| formula | space group | functional | calculated band gap [eV] |
|---|---|---|---|
| tetragonal NiAgCu₂ intermetallic | I4/mmm | DFT-r2SCAN | 0.00 |